{"compound": "InGaZnO₄ (amorphous, low density, 5.24 g/cm³)", "system": "O atom (bonded to 1 In and 2 Ga; 3.14 Å from the defect) at interstitial H (charge +1; as a hydroxyl; nearest metals In at 2.6 Å, In at 2.7 Å, Ga at 3.0 Å, Ga at 3.1 Å and Zn at 3.1 Å)", "method": "DFT-r2SCAN", "remark": "such values missed their lab check; a learned potential made the glass", "quadrupole coupling C_Q of ¹⁷O [MHz]": 4.89, "field-gradient asymmetry η": 0.38}